With r2SCAN+rVV10, we obtain for Y3TiBi5 (P63/mcm) a nearest-neighbour Ti–Bi distance of 2.91 Å, a nearest-neighbour Bi–Bi distance of 3.16 Å and a nearest-neighbour Y–Bi distance of 3.18 Å.

Calculations on V2U2O11 (P2_1/c) with DFT-r2SCAN yield a nearest-neighbour V–O distance of 1.67 Å and a nearest-neighbour U–O distance of 1.76 Å.

Calculations on Ti3Ni2Pd2As4 (Pm) with DFT-r2SCAN yield a nearest-neighbour Ni–As distance of 2.31 Å, a nearest-neighbour Pd–As distance of 2.45 Å and a nearest-neighbour Ti–As distance of 2.55 Å.

With DFT-r2SCAN, we obtain for Sn2Au3La (Immm) a nearest-neighbour Au–Sn distance of 2.65 Å and a nearest-neighbour La–Au distance of 3.15 Å.

Calculations on V3CrNa3S8 (R3m) with DFT-r2SCAN yield a nearest-neighbour V–S distance of 2.38 Å, a nearest-neighbour Cr–S distance of 2.40 Å and a nearest-neighbour Na–S distance of 2.79 Å.

Calculations on Zn2Au4Ag5 (P2/m) with DFT-r2SCAN yield a nearest-neighbour Au–Zn distance of 2.62 Å, a nearest-neighbour Ag–Zn distance of 2.76 Å and a nearest-neighbour Ag–Au distance of 2.82 Å.

With DFT-r2SCAN, we obtain for CuZn2F6 (P21/c) a nearest-neighbour Cu–F distance of 1.89 Å and a nearest-neighbour Zn–F distance of 1.95 Å.

Calculations on Bi2Ba (Cmcm) with r2SCAN+rVV10 yield a nearest-neighbour Bi–Bi distance of 3.10 Å and a nearest-neighbour Ba–Bi distance of 3.56 Å.

Calculations on LaTl2LiBr6 (P2_1/c) with r2SCAN+rVV10 yield a nearest-neighbour Li–Br distance of 2.71 Å, a nearest-neighbour La–Br distance of 2.92 Å and a nearest-neighbour Tl–Br distance of 3.28 Å.

Calculations on C10H9CuN3O6PV (P-1) with r2SCAN+rVV10 yield a nearest-neighbour N–H distance of 1.02 Å, a nearest-neighbour C–H distance of 1.08 Å, a nearest-neighbour C–N distance of 1.34 Å, a nearest-neighbour P–O distance of 1.50 Å, a nearest-neighbour V–O distance of 1.60 Å and a nearest-neighbour Cu–O distance of 1.93 Å.

With DFT-r2SCAN, we obtain for SmSrLiS3 (C2/m) a nearest-neighbour Li–S distance of 2.50 Å, a nearest-neighbour Sm–S distance of 2.76 Å and a nearest-neighbour Sr–S distance of 2.99 Å.

With DFT-r2SCAN, we obtain for CuLi2Cl3 (Imm2) a nearest-neighbour Cu–Cl distance of 2.33 Å and a nearest-neighbour Li–Cl distance of 2.35 Å.

Calculations on ZnRh2Zr (P4/mmm) with DFT-r2SCAN yield a nearest-neighbour Rh–Zn distance of 2.68 Å and a nearest-neighbour Zr–Rh distance of 2.76 Å.

Calculations on Ni(AsF6)2 (P-1) with r2SCAN+U+rVV10 yield a nearest-neighbour As–F distance of 1.68 Å and a nearest-neighbour Ni–F distance of 2.01 Å.

With DFT-r2SCAN, we obtain for HfBiBaNaO6 (F-43m) a nearest-neighbour Hf–O distance of 2.06 Å, a nearest-neighbour Bi–O distance of 2.08 Å, a nearest-neighbour Ba–O distance of 2.93 Å and a nearest-neighbour Na–O distance of 2.93 Å.

Calculations on C6H3N2SBr (P-1) with r2SCAN+rVV10 yield a nearest-neighbour C–H distance of 1.08 Å, a nearest-neighbour C–N distance of 1.34 Å, a nearest-neighbour C–C distance of 1.37 Å, a nearest-neighbour N–S distance of 1.61 Å and a nearest-neighbour C–Br distance of 1.89 Å.

Calculations on Zn5NbSc4 (P4/mmm) with DFT-r2SCAN yield a nearest-neighbour Nb–Zn distance of 2.79 Å and a nearest-neighbour Sc–Zn distance of 2.84 Å.

Calculations on CH6BeCl3P (Pc) with r2SCAN+rVV10 yield a nearest-neighbour C–H distance of 1.09 Å, a nearest-neighbour P–H distance of 1.39 Å and a nearest-neighbour Be–Cl distance of 1.97 Å.

With DFT-r2SCAN, we obtain for Ga4AuIr3Y2 (P-4m2) a nearest-neighbour Ir–Ga distance of 2.45 Å, a nearest-neighbour Au–Ga distance of 2.53 Å and a nearest-neighbour Y–Ir distance of 3.10 Å.

Calculations on Bi4BaO6Br2 (I4/mmm) with r2SCAN+rVV10 yield a nearest-neighbour Bi–O distance of 2.19 Å, a nearest-neighbour Ba–O distance of 2.70 Å and a nearest-neighbour Bi–Br distance of 3.20 Å.

With DFT-r2SCAN, we obtain for P2Te3O11 (P21/c) a nearest-neighbour P–O distance of 1.52 Å and a nearest-neighbour Te–O distance of 1.84 Å.

Calculations on PtLaCa (Amm2) with DFT-r2SCAN yield a nearest-neighbour La–Pt distance of 2.95 Å and a nearest-neighbour Ca–Pt distance of 3.03 Å.

Calculations on TaNb2Rh5 (Pbam) with DFT-r2SCAN yield a nearest-neighbour Nb–Rh distance of 2.66 Å and a nearest-neighbour Ta–Rh distance of 2.66 Å.

With r2SCAN+rVV10, we obtain for C17H14BrMnN2O4S (P-1) a nearest-neighbour H–C distance of 1.08 Å, a nearest-neighbour C–O distance of 1.15 Å, a nearest-neighbour N–C distance of 1.29 Å, a nearest-neighbour C–C distance of 1.38 Å, a nearest-neighbour C–S distance of 1.76 Å and a nearest-neighbour Mn–C distance of 1.77 Å.

Calculations on GdSO3F (P2_1/m) with DFT-r2SCAN yield a nearest-neighbour S–O distance of 1.50 Å and a nearest-neighbour Gd–F distance of 2.22 Å.

With r2SCAN+rVV10, we obtain for MnAgCsSe2 (I-4m2) a nearest-neighbour Ag–Se distance of 2.64 Å, a nearest-neighbour Mn–Se distance of 2.64 Å and a nearest-neighbour Cs–Se distance of 3.71 Å.

Calculations on PrTi2Al20 (Fd-3m) with DFT-r2SCAN yield a nearest-neighbour Ti–Al distance of 2.59 Å, a nearest-neighbour Al–Al distance of 2.72 Å and a nearest-neighbour Pr–Al distance of 3.17 Å.

With r2SCAN+rVV10, we obtain for C8H16CuN8Ni (P-1) a nearest-neighbour N–H distance of 1.02 Å, a nearest-neighbour C–H distance of 1.09 Å, a nearest-neighbour C–N distance of 1.17 Å, a nearest-neighbour Ni–C distance of 1.83 Å and a nearest-neighbour Cu–N distance of 2.02 Å.

With r2SCAN+rVV10, we obtain for C17H13Cl2NO4 (P-1) a nearest-neighbour H–O distance of 1.01 Å, a nearest-neighbour C–H distance of 1.08 Å, a nearest-neighbour C–O distance of 1.22 Å, a nearest-neighbour C–N distance of 1.34 Å, a nearest-neighbour C–C distance of 1.35 Å and a nearest-neighbour C–Cl distance of 1.73 Å.

With DFT-r2SCAN, we obtain for Li3LaPu2S6 (C2/m) a nearest-neighbour Li–S distance of 2.67 Å, a nearest-neighbour Pu–S distance of 2.80 Å and a nearest-neighbour La–S distance of 2.87 Å.

With r2SCAN+rVV10, we obtain for PuAuCsSe3 (Cmcm) a nearest-neighbour Au–Se distance of 2.54 Å, a nearest-neighbour Pu–Se distance of 2.84 Å and a nearest-neighbour Cs–Se distance of 3.60 Å.

With DFT-r2SCAN, we obtain for NbGeSb (P4/nmm) a nearest-neighbour Ge–Ge distance of 2.64 Å, a nearest-neighbour Nb–Ge distance of 2.75 Å and a nearest-neighbour Nb–Sb distance of 2.88 Å.